DFT results

## MoNbN2 [#187], (11-20) slab, 8.8-Å-thick slab
PBE+D2 results
remark: doubtful: it includes the strain energy of another functional's geometry
surface energy: 2.4 J/m²

## GaAlSc3YN6 [#5]
MACE-MPA-0 (machine-learned potential) results
shear modulus (Hill average): 54.50 GPa
Young's modulus (Hill average): 141.1 GPa
highest zone-centre vibration of the computed cell: 623.5 cm⁻¹
energy of mixing from YSc4GaN6 and YAl4GaN6 in the C2 structure: 33.72 meV/atom

## TaHfSi2 [#166]
MACE-MPA-0 (machine-learned potential) results
lowest optical phonon at the zone centre (negative if imaginary): 98.40 cm⁻¹

## ordered Ga0.5Al0.5P [#156], V_P× defect (site 6 of 6), calculated in a cell of 36 atoms
PBEsol results
remark: doubtful
net spin moment of the cell: 0.250 μB
largest spin moment on one atom: 0.029 μB